DFT results

Calculations on half-Heusler DyPtBi ((001)-plane biaxial strain: +3.6%) with DFT-PBE yield a net magnetic moment μ of 1.62 Bohr magnetons per atom.